DFT results

Q: What does r²SCAN+rVV10 give for a (110) superlattice of perovskite SrTiO3 and BaTiO3 (1 and 3 cation planes in turn, stress-free, space group Pm) (remark: not checked against measurements)?
A: The Sr-site ECoN is 11.7, the maximum Sr displacement from the ideal position is 0.13 Å, the average Ti bond length is 1.955 Å, the minimum first-shell bond length R<sub>min</sub> of Ti is 1.872 Å, the Ti-site ECoN is 5.4 and the maximum Ti displacement from the ideal position is 0.17 Å.

Task: estimate the r²SCAN+rVV10 result for Sr-doped rutile TiO<sub>2</sub> with 1 Sr replacing Ti and 1 O vacancy per 16 formula units (most stable ordering identified (Cm), optimized at zero stress) (remark: not checked against measurements; the rutile cell is partly reconstructed; the rutile cell can't hold a distortion that may lower it).
Answer: Sr-site ECoN 5.1, maximum Sr displacement from the ideal position 0.90 Å and maximum O displacement from the ideal position 0.23 Å

Task: estimate the r²SCAN+rVV10 result for perovskite SrTiO3 with 3 Ba for Sr in 4 formula units (lowest arrangement found, (001) film at +3% biaxial strain, space group Pmm2) (remark: not checked against measurements; for one orientation of the dopants).
Answer: Sr-site ECoN 11.1, maximum Sr displacement from the ideal position 0.22 Å, average Ti bond length 1.923 Å, minimum first-shell bond length R<sub>min</sub> of Ti 1.842 Å, Ti-site ECoN 4.7 and maximum Ti displacement from the ideal position 0.25 Å

Q: What does r²SCAN+rVV10 give for tetragonal (P42/nmc) HfO<sub>2</sub>:Sr with Sr at a cation-site fraction of 3.12% and compensating V_O at an O-site fraction of 1.56% (in-plane lattice fixed to the polar phase's (001) plane at -3% biaxial strain, most stable orientation of this phase, one Hf<sub>31</sub>SrO<sub>63</sub> special quasirandom structure) (remark: the tetragonal cell is distorted, and is tetragonal only on average)?
A: The effective coordination of Sr atoms is 7.9, the average bond length of Sr is 2.504 Å, the effective coordination of Hf atoms is 6.6, the average bond length of Hf is 2.114 Å, the effective coordination of O atoms is 3.4 and the average bond length of O is 2.116 Å.

Q: What does r²SCAN+rVV10 give for a monoclinic (P21/c) ZrO<sub>2</sub> supercell with 6.25 Sr atoms per 100 cation sites and 3.12 compensating vacancies per 100 O sites, with the dopants filling consecutive cation planes stacked along [001] of the polar phase (variable-cell relaxation to zero stress, Zr<sub>30</sub>Sr<sub>2</sub>O<sub>62</sub> supercell)?
A: The effective coordination of Sr atoms is 4.9, the average bond length of Sr is 2.371 Å, the effective coordination of Zr atoms is 6.7, the average bond length of Zr is 2.142 Å, the effective coordination of O atoms is 3.4 and the average bond length of O is 2.147 Å.

Q: What does r²SCAN+rVV10 give for Ba-substituted perovskite SrZrO<sub>3</sub> (2 Ba on Sr sites per 8 formula units) (one SQS supercell relaxed to zero stress, P21/m symmetry) (remark: not checked against measurements)?
A: The Sr-site ECoN is 8.4, the maximum Sr displacement from the ideal position is 0.16 Å, the average Zr bond length is 2.097 Å, the minimum first-shell bond length R<sub>min</sub> of Zr is 2.079 Å, the Zr-site ECoN is 6 and the maximum Zr displacement from the ideal position is 0.04 Å.

Q: What does r²SCAN+rVV10 give for anatase-type TiO<sub>2</sub> doped with 1 Ti-site Sr and 2 O-site F per 8 formula units (energetically most favorable arrangement found, stress-free cell (P-42m)) (remark: not checked against measurements)?
A: The Sr-site ECoN is 6, the maximum Sr displacement from the ideal position is 0.00 Å, the maximum O displacement from the ideal position is 0.67 Å and the maximum F displacement from the ideal position is 0.88 Å.

Q: What does r²SCAN+rVV10 give for the polar Pca2₁ phase of Hf<sub>0.5</sub>Zr<sub>0.5</sub>O<sub>2</sub> with 6.25 cat.% Sr and compensating vacancies on 3.12% of O sites ((111) film, 0% biaxial strain, one Hf<sub>15</sub>Zr<sub>15</sub>Sr<sub>2</sub>O<sub>62</sub> SQS)?
A: The effective coordination of Sr atoms is 6.2, the average bond length of Sr is 2.453 Å, the effective coordination of Hf atoms is 6.6, the average bond length of Hf is 2.126 Å, the effective coordination of Zr atoms is 6.4 and the average bond length of Zr is 2.138 Å.

Q: What does r²SCAN+rVV10 give for monoclinic P21/c ZrO<sub>2</sub> with 3.12% cation-site Sr doping and 1.56% of O sites vacant for charge compensation (in-plane lattice fixed to the polar phase's (001) plane at -3% biaxial strain, most stable orientation of this phase, one Zr<sub>31</sub>SrO<sub>63</sub> special quasirandom structure)?
A: The effective coordination of Sr atoms is 5.5, the average bond length of Sr is 2.386 Å, the effective coordination of Zr atoms is 6.5, the average bond length of Zr is 2.112 Å, the effective coordination of O atoms is 3.3 and the average bond length of O is 2.113 Å.

Task: estimate the r²SCAN+rVV10 result for an anatase TiO<sub>2</sub> supercell of 12 formula units with 1 Ti replaced by Sr and 1 O vacancy (most stable arrangement identified, P1 cell fully relaxed at 0 GPa) (remark: not checked against measurements; the anatase cell is partly reconstructed).
Answer: Sr-site ECoN 4.7, maximum Sr displacement from the ideal position 0.49 Å and maximum O displacement from the ideal position 1.07 Å

Task: estimate the r²SCAN+rVV10 result for Sr/Mo co-substituted Pca2₁ ZrO<sub>2</sub> (Sr on 3.12% of cation sites, Mo on 3.12% of cation sites) (0 GPa, Zr<sub>30</sub>SrMoO<sub>64</sub> quasirandom supercell, single configuration).
Answer: effective coordination of Sr atoms 6.8, average bond length of Sr 2.389 Å, effective coordination of Zr atoms 6.6, average bond length of Zr 2.144 Å, effective coordination of Mo atoms 5.8 and average bond length of Mo 1.953 Å

Q: What does r²SCAN+rVV10 give for Ba-substituted perovskite SrTiO<sub>3</sub> (3 Ba on Sr sites per 4 formula units) (lowest arrangement found, (110) film clamped to the lattice of SrRuO3, space group Pmm2) (remark: not checked against measurements; for one orientation of the dopants)?
A: The Sr-site ECoN is 11.7, the maximum Sr displacement from the ideal position is 0.12 Å, the average Ti bond length is 1.951 Å, the minimum first-shell bond length R<sub>min</sub> of Ti is 1.873 Å, the Ti-site ECoN is 5.6 and the maximum Ti displacement from the ideal position is 0.15 Å.

Task: estimate the r²SCAN+rVV10 result for the polar Pca2₁ phase of HfO<sub>2</sub> with 6.25 cat.% Sr and compensating vacancies on 3.12% of O sites ((111) film, 0% biaxial strain, one Hf<sub>30</sub>Sr<sub>2</sub>O<sub>62</sub> SQS).
Answer: effective coordination of Sr atoms 6.1, average bond length of Sr 2.447 Å, effective coordination of Hf atoms 6.5, average bond length of Hf 2.124 Å, effective coordination of O atoms 3.3 and average bond length of O 2.127 Å

Q: What does r²SCAN+rVV10 give for tetragonal (P42/nmc) Hf<sub>0.5</sub>Zr<sub>0.5</sub>O<sub>2</sub>:Sr with Sr at a cation-site fraction of 3.12% and compensating V_O at an O-site fraction of 1.56% (0 GPa, Zr<sub>16</sub>Hf<sub>15</sub>SrO<sub>63</sub> quasirandom supercell, single configuration) (remark: the tetragonal cell is distorted, and is tetragonal only on average; the atoms moved further after the cell was relaxed, which leaves some stress)?
A: The effective coordination of Sr atoms is 7.0, the average bond length of Sr is 2.471 Å, the effective coordination of Hf atoms is 6.5, the average bond length of Hf is 2.124 Å, the effective coordination of Zr atoms is 6.6 and the average bond length of Zr is 2.146 Å.

Task: estimate the r²SCAN+rVV10 result for Ba-substituted perovskite SrTiO<sub>3</sub> (1 Ba on Sr sites per 4 formula units) ((110) layer, in-plane strain ε<sub>xx</sub> = ε<sub>yy</sub> = 0%, Pm space group) (remark: not checked against measurements; for one orientation of the dopants).
Answer: Sr-site ECoN 11.9, maximum Sr displacement from the ideal position 0.08 Å, average Ti bond length 1.952 Å, minimum first-shell bond length R<sub>min</sub> of Ti 1.890 Å, Ti-site ECoN 5.8 and maximum Ti displacement from the ideal position 0.11 Å

Task: estimate the r²SCAN+rVV10 result for tetragonal (P42/nmc) Hf<sub>0.5</sub>Zr<sub>0.5</sub>O<sub>2</sub>:Sr with Sr at a cation-site fraction of 3.12% and compensating V_O at an O-site fraction of 1.56% (in-plane lattice fixed to the polar phase's (111) plane at -3% biaxial strain, most stable orientation of this phase, one Zr<sub>16</sub>Hf<sub>15</sub>SrO<sub>63</sub> special quasirandom structure) (remark: the tetragonal cell is distorted, and is tetragonal only on average).
Answer: effective coordination of Sr atoms 6.9, average bond length of Sr 2.447 Å, effective coordination of Hf atoms 6.4, average bond length of Hf 2.119 Å, effective coordination of Zr atoms 6.3 and average bond length of Zr 2.128 Å